DFT results

compound  symmetry  case  method  remark  result
monoclinic zirconia  P21/c, monoclinic  zirconium vacancy (VZr), charge -3, spin 1/2, about C1 symmetry, nucleus: Zr with 7 O at 2.04 to 2.29 Å, 2.06 Å from the atom with the most spin  r2SCAN on HSE06 geometries  this charge is never the stable one  net spin on the atom (in its Voronoi cell) -0.015 electrons
gas-phase reaction ReH(CO)5 → ReH(CO)4 + CO  -  -  CCSD(T)//PBE0-D3(BJ)  not checked against measurements  bond dissociation enthalpy at 298 K 192.1 kJ/mol
the reaction Ta(Cp)* → Ta(cyclo[CCHCHCHCH])* + H* on Si-terminated TaSi2(10-12)  -  -  RPBE//rev-vdW-DF2  this method puts whole depositions too far uphill  reaction energy (each species adsorbed separately) 0.42 eV
bare molybdenum(110)  -  reaction Mo(C6H6)2 → C12H11Mo* + H* (by C-H scission) at a full inhibitor layer of bis(dimethylamino)dimethylsilane (bound by SiMe2(NMe2)2 → SiC6H17N2* + ½ H2; 2.0 per nm²), 1.54 nm² cell, gas at 10 Pa  transition-state theory on optB88-vdW//r2SCAN+rVV10  not checked against measurements; a structure isn't fully relaxed; an unconfirmed saddle; the inhibitors move aside, over an unknown barrier; with estimated vibrations  log10 of the reaction probability per collision (250 °C) -14.7
(Zn, Zr)-codoped w-AlN with Zn on 8.33% and Zr on 8.33% of cation sites  -  (0001) film at 0% biaxial strain, one quasi-random Al40Zn4Zr4N48 cell  r2SCAN+rVV10  -  mean Born effective charge of Al (perpendicular to c) 2.58 e; mean Born effective charge of Al (along c) 2.74 e; mean Born effective charge of Zn (perpendicular to c) 1.80 e; mean Born effective charge of Zn (along c) 1.99 e; mean Born effective charge of Zr (perpendicular to c) 3.81 e; mean Born effective charge of Zr (along c) 4.40 e
gas-phase reaction InBr3(thf) → InBr3 + THF  -  thf: tetrahydrofuran  r2SCAN-D4//PBE0-D3(BJ)  this method missed its lab check  bond dissociation enthalpy at 298 K 100.9 kJ/mol
titanium nitride (TiN)  Fm-3m, cubic  unsupported (100) film with a thickness of 2.33 nm, made, 11 atomic layers, 300 K, current along [011]  r2SCAN meta-GGA  not checked against measurements  ballistic conductance per width 36.4 G₀/nm; ballistic conductance per cross-sectional area 1.21 ×10¹⁵ S/m²; ratio to the bulk's ballistic conductance per area 0.963; ratio to the bulk's conductivity (at the same constant relaxation time) 0.929
germanium-doped Hf0.5Zr0.5O2 in the polar Pca2_1 phase, Ge on 6.25% of cation sites  -  clamped to the polar phase's (001) plane at -1% biaxial strain, in its own lowest orientation, one quasi-random Hf15Zr15Ge2O64 cell  DFT-LDA  not checked against measurements  energy relative to the polar Pca21 film 0.0 meV per formula unit